DFT results

compound, space group, case, method, remark, substitutional energy [eV]
TiSnS2Se2, "P3m1, trigonal", "Bi_{Sn}, 1 of 4 replaced", PET-OMat-S (machine-learned potential), doubtful: it includes the strain energy of another functional's geometry, 1.25